Computed values

DyLu₃Hg₄ [No. 229]
functional: r2SCAN
energy of formation: -0.54 eV/atom

Fe2O3 [C2/m], element: Fe
functional: harmonic phonons (r2SCAN+U, with PBEsol+U's Born charges)
root-mean-square displacement of Fe along one axis at 0 K by r2SCAN+U: 0.0394 Å
root-mean-square displacement of Fe along one axis at 298 K by r2SCAN+U: 0.07 Å

tetragonal inverse spinel magnesium orthostannate
functional: r2SCAN
net moment: 0.00 μB/atom

LuHfCN [No. 160]
functional: r2SCAN
net moment: 0.00 μB/atom